Compound  Theory  Remark  Result
single Ti atom adsorbed on V(110)  transition-state theory on RPBE with PBEsol's prefactor  the same calculation in r2SCAN+rVV10 missed its lab check on barriers; the slab's magnetism may be an artefact; only a scale, as the barrier is under 3 kT  rate per path of hopping in the second easiest direction (250 °C) 2.5e+11 s⁻¹; rate per path of hopping in the second easiest direction (400 °C) 4.5e+11 s⁻¹
single Sb adatom on uncoated InAs(110)  transition-state theory on r2SCAN+rVV10  this method missed its lab check on barriers  rate per path of hopping in the second easiest direction (25 °C) 2.7e-06 s⁻¹; rate per path of hopping in the second easiest direction (100 °C) 0.011 s⁻¹; rate per path of hopping in the second easiest direction (250 °C) 150 s⁻¹; rate per path of hopping in the second easiest direction (400 °C) 30000 s⁻¹